Calculated properties

1. SnMg4Si3N8 (P-4), neutral interstitial H, 32-atom simulation cell, with respect to the elemental phases: r²SCAN (remark: doubtful: it includes the strain energy of another functional's geometry) defect formation energy 2.7 eV
2. gallium monoarsenide (GaAs) (R-3m), neutral native As interstitial, As-rich environment, 28 atoms per supercell: LDA (remark: doubtful: it includes the strain energy of another functional's geometry) defect formation energy 2.3 eV
3. Ga2PSb (R3m), neutral Li interstitial, 32-atom cell, from the pure elements: PET-OMAD-S (machine-learned potential) defect formation energy -0.4 eV
4. diyttrium triselenide (Y2Se3), neutral Se monovacancy (6-fold site) in a sheet, Y-rich environment, 35 atoms per supercell: vdW-DF-C09 (remark: doubtful: it includes the strain energy of another functional's geometry) defect formation energy 1.7 eV
5. HfTiCo2Sb2 (R3m), neutral Hf-on-Sb antisite (4-fold site), 24-atom cell, from the pure elements: r²SCAN (remark: doubtful: it includes the strain energy of another functional's geometry) defect formation energy 3.2 eV
6. Mg4S2SeTe (Cmmm), neutral Se monovacancy, 32-atom simulation cell, with respect to the elemental phases: r²SCAN (remark: doubtful: it includes the strain energy of another functional's geometry) defect formation energy 4.3 eV
7. ZrLi2TeO6 (R3), neutral Li monovacancy (site 1 of 2), 40-atom simulation cell, with respect to the elemental phases: PBEsol (remark: doubtful: it includes the strain energy of another functional's geometry) defect formation energy 5.1 eV
8. Ti3HfC2N2 (Pmm2), neutral Hf monovacancy, 32-atom simulation cell, with respect to the elemental phases: PET-OMAD-S (machine-learned potential) defect formation energy 6.2 eV
9. CuAu-ordered GaInP2 (P-4m2), neutral P monovacancy, 32-atom simulation cell, with respect to the elemental phases: PBE+D3 (remark: doubtful: it includes the strain energy of another functional's geometry) defect formation energy 2.9 eV
10. GaAlNP (P3m1), neutral N interstitial, 36-atom cell, from the pure elements: PBEsol defect formation energy 0.4 eV
11. A15 triniobium germanide, neutral Nb on the Ge site, Ge-rich environment, 32 atoms per supercell: PBE defect formation energy 1.0 eV
12. SnTiBa2O6 (Amm2), neutral O monovacancy (next to 2 Sn), 30-atom simulation cell, with respect to the elemental phases: MACE-MPA-0 (machine-learned potential) defect formation energy 3.8 eV
13. ZnCa2N2 (I4/mmm), neutral Zn on the Ca site, 25-atom simulation cell, with respect to the elemental phases: SevenNet-l3i5 (machine-learned potential) defect formation energy 2.8 eV
14. InScO3 (R-3), neutral In monovacancy, 40-atom simulation cell, with respect to the elemental phases: PBEsol defect formation energy 8.7 eV
15. MoWSTe3 (P3m1), neutral S monovacancy, (0001) biaxial strain ε = +2.4% (indexed on the ordered crystal's axes), 24 atoms per cell, elemental reference states: rev-vdW-DF2 defect formation energy 3.6 eV
16. FeRb4SbCl12 (P4/mmm), neutral Cl monovacancy (site 2 of 4), 36-atom simulation cell, with respect to the elemental phases: PBEsol (remark: doubtful: it includes the strain energy of another functional's geometry) defect formation energy 1.0 eV
17. W2Ta2S5Se3 (Cm), neutral S on the Se site (site 1 of 3), 24-atom simulation cell, with respect to the elemental phases: PBE+D3(BJ) defect formation energy -0.6 eV
18. TiZr3N4 (Pmmm), neutral interstitial H, 32-atom simulation cell, with respect to the elemental phases: PBE defect formation energy 1.5 eV
19. SnPbS2 (R-3m), neutral Sn on the Pb site, 28-atom simulation cell, with respect to the elemental phases: PBE defect formation energy 0.3 eV
20. Ge3Si5 (Cm), neutral Si monovacancy (site 5 of 5), Ge-rich environment, 32 atoms per supercell: LDA defect formation energy 2.7 eV
21. Na2BaS2 (P-3m1), neutral Na monovacancy, 30-atom simulation cell, with respect to the elemental phases: PBE (remark: doubtful: it includes the strain energy of another functional's geometry) defect formation energy 2.9 eV
22. hexagonal graphite (carbon), neutral single vacancy (site 2 of 2), 48-atom simulation cell, with respect to the elemental phases: SCC-DFTB+LJ (tight binding) (remark: doubtful: it includes the strain energy of another functional's geometry) defect formation energy 8.4 eV
23. CsScBr2Cl (Cmmm), neutral Cs vacancy, under +2.25% of biaxial strain in the (110) plane, 30-atom cell, from the pure elements: PBE (remark: doubtful: it includes the strain energy of another functional's geometry) defect formation energy 0.9 eV
24. Nb2TaP3 (Cm), neutral Nb monovacancy (site 2 of 4), 36-atom simulation cell, with respect to the elemental phases: PBEsol (remark: doubtful) defect formation energy 4.7 eV
25. Hf3ZrS8 (P-3m1), neutral H interstitial, 36-atom cell, from the pure elements: PBE (remark: doubtful: it includes the strain energy of another functional's geometry) defect formation energy 0.9 eV
26. C15b SnCu4Mg, neutral Sn monovacancy, 24-atom simulation cell, with respect to the elemental phases: LDA (remark: doubtful: it includes the strain energy of another functional's geometry) defect formation energy 2.3 eV
27. ZnIrHfCa (F-43m), neutral Zn on the Hf site, 32-atom simulation cell, with respect to the elemental phases: PET-MAD-S 1.6 (machine-learned potential) defect formation energy 0.6 eV
28. TiWZr3C5 (R3m), neutral C monovacancy (site 5 of 5), 30-atom simulation cell, with respect to the elemental phases: SevenNet-0 (machine-learned potential) defect formation energy 0.4 eV
29. Si2CGe (P3m1), neutral Si monovacancy (next to 3 C), 32-atom simulation cell, with respect to the elemental phases: PET-OMat-S (machine-learned potential) defect formation energy -0.8 eV
30. MgGeCS (Pmm2), neutral S monovacancy, 32-atom simulation cell, with respect to the elemental phases: PET-OMat-S (machine-learned potential) defect formation energy 2.6 eV
31. SnPb2S3 (P-3m1), neutral S monovacancy (next to 6 Pb), 24-atom simulation cell, with respect to the elemental phases: PBEsol defect formation energy 2.0 eV
32. SnSi3Ge4 (Cm), neutral Ge vacancy (site 6 of 8), 48-atom cell, from the pure elements: PET-OMat-S (machine-learned potential) defect formation energy 2.5 eV